tetragonal Ba2YTaO6 by hybrid DFT (HSE06) → volume 15.0 Å³/atom
Na2Al2O(BO3)2 (P-31c) by DFT (r2SCAN) → formation energy -2.78 eV/atom
PrIr2Zn4 (P42/mnm), (211) surface by DFT (r2SCAN) → work function 4.08 eV
Ba7Sr8Pb(O2)16 (P1) by DFT (r2SCAN) → bulk modulus 69 GPa